## TaN (tantalum nitride) [P-62m, hexagonal], W solute, rich limits from the elemental reference phases or the onset of spontaneous vacancy formation, neglecting secondary compound phases
PBEsol on r2SCAN geometries results
remark: the same calculation in r2SCAN missed its lab check; may not be converged with the cell's size; this route is in doubt
equilibrium Ea for Ta-vacancy-assisted diffusion from the ground-state site, Ta-rich: 7.03 eV
Q (V_Ta mechanism, equilibrium, N-rich, from the most stable site): 4.34 eV

## Ta2N [P-31m], dissolved Bi, rich limits set by the pure elements or spontaneous vacancies, ignoring other compounds
RPBE on r2SCAN geometries results
remark: the same calculation in r2SCAN missed its lab check; this route is in doubt
equilibrium Ea for Ta-vacancy-assisted diffusion from the ground-state site, Ta-rich: 4.87 eV
Q (V_Ta mechanism, equilibrium, N-rich, from the most stable site): 3.70 eV

## TaC (tantalum carbide) [Fm-3m, cubic], Rh solute, rich limits from the elemental reference phases or the onset of spontaneous vacancy formation, neglecting secondary compound phases
optB86b-vdW on r2SCAN geometries results
remark: the same calculation in r2SCAN missed its lab check
equilibrium Ea for Ta-vacancy-assisted diffusion from the ground-state site, Ta-rich: 7.46 eV
Q (V_C mechanism, equilibrium, Ta-rich, from the most stable site): 3.38 eV
Q (V_Ta mechanism, equilibrium, C-rich, from the most stable site): 6.86 eV
equilibrium Ea for C-vacancy-assisted diffusion from the ground-state site, C-rich: 5.17 eV